{"compound": "Ba3GeTeS4", "space_group": "R3m", "method": "DFT (r2SCAN)", "V/N [Å3/atom]": 32.2}